Calculated properties

Q: What does GGA-PBEsol give for BaAg2PtAu [I4mm]?
A: The elastic constant C33 is 133.1 GPa, the elastic constant C44 is 24.39 GPa, the directionally averaged bare plasma frequency is 4.399 eV, the in-plane Drude plasma frequency is 4.048 eV, the Drude ħω_p (c-axis component) is 5.028 eV and the product of resistivity and electron mean free path, averaged over directions is 18.66 10⁻¹⁶ Ω m².

Q: What does GGA-PBEsol give for MgZr2Ti [P4/mmm]?
A: The elastic constant C33 is 95.23 GPa, the elastic constant C44 is 53.09 GPa, the directionally averaged bare plasma frequency is 3.736 eV, the in-plane Drude plasma frequency is 3.828 eV, the Drude ħω_p (c-axis component) is 3.545 eV and the product of resistivity and electron mean free path, averaged over directions is 13.43 10⁻¹⁶ Ω m².

Task: estimate the GGA-PBEsol result for Ti₅VAl₂C₄ [P3m1, trigonal].
Answer: elastic constant C33 319.5 GPa, elastic constant C44 138.1 GPa, Voigt-Reuss-Hill Poisson ratio ν_VRH 0.187, vL (polycrystal) 8.929 km s⁻¹, transverse sound velocity vt of the polycrystalline aggregate 5.539 km s⁻¹ and Debye temperature ΘD from the average sound velocity 791.6 K

Task: estimate the GGA-PBEsol result for VPt4 [I4/m].
Answer: elastic constant C33 390.1 GPa, elastic constant C44 145.0 GPa, Voigt-Reuss-Hill Poisson ratio ν_VRH 0.326, vL (polycrystal) 4.761 km s⁻¹, transverse sound velocity vt of the polycrystalline aggregate 2.420 km s⁻¹ and Debye temperature ΘD from the average sound velocity 330.9 K

Q: What does GGA-PBEsol give for Al₃BN₂P₂ [P4̄m2, tetragonal]?
A: The elastic constant C33 is 211.4 GPa, the elastic constant C44 is 121.6 GPa, the Voigt-Reuss-Hill Poisson ratio ν_VRH is 0.248, the empirical Vickers hardness estimate is 13.87 GPa, the vL (polycrystal) is 9.661 km s⁻¹ and the transverse sound velocity vt of the polycrystalline aggregate is 5.594 km s⁻¹.

Q: What does HSE give for Pd₂Ag₂Al [I4/mmm, tetragonal]?
A: The elastic constant C33 is 147.1 GPa, the elastic constant C44 is 58.51 GPa, the Voigt-Reuss-Hill Poisson ratio ν_VRH is 0.334, the vL (polycrystal) is 4.315 km s⁻¹, the transverse sound velocity vt of the polycrystalline aggregate is 2.152 km s⁻¹ and the Debye temperature ΘD from the average sound velocity is 287.1 K.

Q: What does GGA-PBEsol give for BaTiP₂O₈ [P3̄m1, trigonal]?
A: The elastic constant C33 is 84.21 GPa, the elastic constant C44 is 40.88 GPa, the Voigt-Reuss-Hill Poisson ratio ν_VRH is 0.274, the vL (polycrystal) is 5.977 km s⁻¹, the transverse sound velocity vt of the polycrystalline aggregate is 3.337 km s⁻¹ and the Debye temperature ΘD from the average sound velocity is 459.2 K.

Task: estimate the HSE result for CaScCu₂Si₂ [P3̄m1, trigonal].
Answer: elastic constant C33 92.55 GPa, elastic constant C44 42.34 GPa, Voigt-Reuss-Hill Poisson ratio ν_VRH 0.228, vL (polycrystal) 5.976 km s⁻¹, transverse sound velocity vt of the polycrystalline aggregate 3.547 km s⁻¹ and Debye temperature ΘD from the average sound velocity 447.5 K